* SiO2 on Si(001) (model 3), Si dangling bond (backed by three Si, a centre of the Pb family) near the interface, 0.9 Å into the Si from interface 1, total charge 0, reaction: Si-F → bare Si + F in a nearby bond: r²SCAN + transition-state theory with a kT/h prefactor (remark: one path at one site in one model; more than one step, with one saddle converged; a lower spin state wasn't relaxed; not checked against measurements) log₁₀(kf / s⁻¹) at 125 °C -23.2, log₁₀(kf / s⁻¹) at 400 °C -8.2, common logarithm of the reverse rate per second at 125 °C -1.4, common logarithm of the reverse rate per second at 400 °C 4.7
* low quartz (SiO2), (As_Si–S_O) defect complex, ground-state structure at each charge state q: r2SCAN (remark: the supercell may bias an open shell's anisotropy; not checked against measurements) slope of the defect formation energy versus biaxial strain in the (001) plane (tensile positive) for charge state 0 -103 meV/%, dE_f/dε for uniaxial stress ∥ [100] (ε > 0 in tension, q = 0, min. over orientations) -58 meV/%, strain sensitivity of the defect formation energy under [100] uniaxial tensile stress, signed maximum over orientations (q = 0) -33 meV/%
* IrAl (Pm-3m), I trapped at a vacancy of Ir, I next to 8 Al and 6 Ir, including the vacancy's formation, I taken from HI with release of H2, removed Ir referred to the pure element: r2SCAN (remark: not checked against measurements; the real crystal is probably full of vacancies, unlike this ideal one) solution energy without ZPE correction 8.78 eV, zero-point-corrected energy of solution ΔE_sol 8.79 eV
* tetragonal Ti2N (P42/mnm, no. 136), Ca in solid solution, chemical potentials bounded by the elemental phases or spontaneous vacancy formation, competing compounds not considered: r2SCAN (remark: this method missed its lab check) equilibrium activation energy for diffusion by the Ti vacancy mechanism, relative to its most stable site (Ti-rich limit) 5.94 eV, equilibrium activation energy Q for diffusion via Ti vacancies in the N-rich limit, measured from its lowest-energy site 3.73 eV
* amorphous Ga-Zn oxide (Ga:Zn = 2:1), O atom (bonded to 2 Ga and 1 Zn; 3.57 Å from the defect) at interstitial H (charge +1; as a hydroxyl; nearest metals Ga at 2.3 Å, Zn at 2.6 Å, Zn at 2.6 Å, Ga at 3.0 Å and Zn at 3.3 Å): r2SCAN (remark: such values missed their lab check; a learned potential made the glass; the sign means little, as η is near 1) ¹⁷O quadrupolar coupling constant C_Q 4.29 MHz, EFG asymmetry parameter η 0.94
* the sublimation 1/2 Al2(C6H14NO)2(Me)4(s) → AlC8H20NO(g) (C6H14NO has SMILES CC(C)N([O-])C(C)C), molecular crystal, space group P-1, 1 formula unit per primitive cell: PBE0-D4//rev-vdW-DF2 (remark: the same calculation in rev-vdW-DF2 missed its lab check on differences between like compounds) energy of sublimation in the static-lattice approximation 138.4 kJ mol⁻¹, ΔH_subl at T = 298 K 133.4 kJ mol⁻¹
* tetragonal HfO2 (P42/nmc, no. 137), C_i: r2SCAN d_min(C–O), q = -2 1.43 Å
* 2-atom Mg nanocluster on a single-layer 1T-PtSe2 nanosheet, unreacted with the surface: r²SCAN+rVV10 (remark: this method missed its lab check) E(heaped or upright) − E(flat-lying) 0.44 eV
* SiH3N(CH3)2 adsorbed on the CH3O-precovered Si-terminated NbSi2(10-12) surface (3.9 CH3O/nm²), A = 1.53 nm²: r²SCAN+rVV10//rev-vdW-DF2 (remark: the same calculation in rev-vdW-DF2 missed its lab check on clean surfaces; an adsorbed state may be short-lived) Ead (negative = bound) -1.14 eV
* bare Pd(111) surface, ordered monolayer of the phosphonic acid C4H11O3P (R-PO(OH)2 → RPO3H* + ½ H2, R = butyl), areal density 4.36 nm⁻², 2-molecule supercell: BEEF-vdW on rev-vdW-DF2 geometries (remark: not checked against measurements; r2SCAN+rVV10's magnetism here may be an artefact) average reaction energy per adsorbate (uncoated surface and gas as reference, negative = favourable) -0.66 eV, φ (uncoated substrate) 5.47 eV
* clean Rh(111) surface, band of the scissor of CH2 bonded to C and Zn (one mode per cell) at the reacting site after the step ZnEt2 → ZnEt* + Et*, simulation cell of 1.0 nm²: PBEsol (remark: not checked against measurements; the product may have lower forms) infrared band strength per cell for out-of-plane polarisation 0.1 km/mol
* polar orthorhombic (Pca21) Hf0.5Zr0.5O2 with Ba on 3.12% of the cation sites and compensating vacancies on 1.56% of the O sites, (111) film at +3% biaxial strain, one quasi-random Zr16Hf15BaO63 cell, uniform polarization reversal with oxygen crossing the cation planes, through Pbcm: r²SCAN+rVV10 volume per cation at the transition state 34.43 Å3, calculated VBM–CBM gap (at the transition state) 4.06 eV
* 2×1-reconstructed Ge(001), otherwise H-terminated, reaction SiCl3* + H* → SiCl2* + HCl(g) (elimination from an adsorbed fragment; the group's Cl leaves with the other site's H, and its Si atom bonds to that site) at neighbouring atoms of two dimers in one row (Ge-SiCl3 and Ge-H), surface supercell of 2.56 nm²: rev-vdW-DF2//r²SCAN+rVV10 (remark: not checked against measurements) activation energy Ea 2.43 eV, ΔE‡_rev (adsorbed products) 1.06 eV
* diamond cubic Si (Fd-3m), N on Si's site next to interstitial O, net spin 0 μB at charge +1 and 1 μB at charge 0: HSE06 (1+/0) charge transition level above the VBM 0.30 eV, donor ionization energy (1+/0) 0.84 eV
* O vacancy with added NH near the interface of SiO2 on the polar faces of 4H-SiC, a-SiO2, 0.7 Å from interface 2 with the C-terminated (000-1) face of 4H-SiC: HISS (remark: one site in one model; not checked against measurements) binding energy with respect to a gas-phase NH radical, positive when bound, with charge q = +1 before and after 5.80 eV, binding energy with respect to a gas-phase NH radical, positive when bound, with charge q = 0 before and after 5.00 eV, binding energy (positive if bound) relative to a free NH radical (Fermi level at the VBM of 4H-SiC) 5.54 eV, binding energy (positive if bound) relative to a free NH radical (Fermi level at mid-gap of 4H-SiC) 5.00 eV, binding energy (positive if bound) relative to a free NH radical (Fermi level at the CBM of 4H-SiC) 5.00 eV
* cubic NbC (Fm-3m, no. 225), vacancy-mediated migration of Bi, on the Nb sublattice, in a pair with one Nb vacancy: optB86b-vdW on r²SCAN geometries (remark: not checked against measurements; an upper bound; activation energies built on it missed their lab check) Em (3D) 3.78 eV
* gas-phase dissociation Hf(allyl)(NMe2)3⁺ → Hf(NMe2)3⁺ + allyl: ωB97M-V//ωB97X-D3(BJ) (remark: not checked against measurements) dissociation energy (T = 0 K) 1.61 eV
* clean Mo(110) surface, band of the O-C stretch of CH3 bonded to O (one mode per cell) at the reacting site before the step OMe* + H* → MeOH (earlier: MeOH dissociates at a bond to H), simulation cell of 1.1 nm²: rev-vdW-DF2 average interatomic distance in the bonds that stretch 1.445 Å
* amorphous LaAlO3 with one added Ga atom, averaged over the lowest-energy site in each cell: DD-PBE0 on r²SCAN geometries (remark: not checked against measurements; a learned potential made the glass) (3+/1+) charge transition level above the VBM 3.78 eV
* EtOH adsorbed on AlN(10-10), with one F on each top Al and one H on each top N, intact molecule, surface coverage 1.08 nm^-2: HSE06-D3//r²SCAN+rVV10 (remark: not checked against measurements) energy of adsorption, negative when adsorption is favorable -0.82 eV
* bare InAs(110), reaction CBr4(g) → CBr3* + Br* (dissociative adsorption; CBr3 goes to the In atom and Br to the As atom) at two bonded surface atoms (bare In and bare As), surface supercell of 1.57 nm²: r²SCAN+rVV10 (remark: this method missed its lab check on barriers; other bonds change too; the saddle may be that of another motion) activation energy referenced to an intermediate 0.80 eV, ETS relative to separated reactants -0.29 eV, reverse reaction barrier measured from an intermediate 0.97 eV
* amorphous TiSi with one added Zr atom, relaxed from the largest voids, site-averaged: PBEsol on r²SCAN geometries (remark: the same calculation in r2SCAN missed its lab check; a learned potential made the glass; single hops understate the barrier to diffusion) lowest single-hop migration barrier 2.47 eV, dissolution energy at the saddle point of the lowest-barrier hop, relative to bulk Zr 2.05 eV
* polar orthorhombic HfO2 doped with 3.12% Sr (cation-site basis) with both compensating (1.56%) and uncompensated (3.12%) vacancies on the O sites, cell relaxed to zero stress, single Hf31SrO61 SQS, all units switched together through Pbcm, oxygen penetrating the cation planes: r2SCAN (remark: not checked against measurements) energy barrier for polarization reversal 173.5 meV per formula unit, ΔE between final and initial polarization states, E_final − E_initial, with dopants kept on their original sites 14.1 meV per formula unit, Psp (half the switching charge along c) 67.2 μC/cm²
* the gas-phase oxidative addition Rh(CH2CHCH2)(CO)2 + CH4 → RhH(CH2CHCH2)(CH3)(CO)2: ωB97M-V//ωB97X-D3(BJ) (remark: this method missed its lab check on transition metals' reaction enthalpies; a species has a lower, rearranged form) 298 K reaction enthalpy 112.6 kJ mol⁻¹, free enthalpy of reaction ΔrG at 100 °C and 1 bar 166.8 kJ mol⁻¹, free enthalpy of reaction ΔrG at 200 °C and 1 bar 181.1 kJ mol⁻¹, free enthalpy of reaction ΔrG at 300 °C and 1 bar 195.1 kJ mol⁻¹, free enthalpy of reaction ΔrG at 400 °C and 1 bar 208.8 kJ mol⁻¹